Simulation summary

[BEEF-vdW] Ag2CuSnS4 (I-4), In substituting for Sn, 1 in 4: substitutional energy = 0.3 eV